First-principles data

Q: What does r2SCAN+rVV10 give for Cr(CO)6 adsorbed on Si0.5Ge0.5(100)-(2×1), with one H on each dimer atom (coverage 0.82 per nm², intact) (remark: not checked against measurements; one random arrangement of the alloy)?
A: The adsorption energy, negative when adsorption is favourable is -0.41 eV.